| Formula | Space group | Theory | Result |
|---|---|---|---|
| rhombohedral Mg<sub>3</sub>S<sub>2</sub> | R32 | SevenNet-l3i5 (machine-learned potential) | lowest optical phonon at the zone centre (negative if imaginary) -64.14 cm⁻¹ |
| cubic InB<sub>3</sub>N<sub>4</sub> | P-43m | GGA-PBEsol | lowest optical phonon at the zone centre (negative if imaginary) 271.3 cm⁻¹; mean electronic relative permittivity 5.660; long-wavelength refractive index (mean over directions) 2.379; birefringence (extraordinary less ordinary index) 0.000 |